First-principles data

r2SCAN+rVV10 gives Mn_5 cluster on α-cristobalite SiO2(101) functionalized with F at 4.9 per nm² (remark: this method missed its lab check; reactions weren't searched for, so a lower one may exist) an energy of the surface-bond-breaking configuration relative to the lowest-energy intact configuration of -0.13 eV.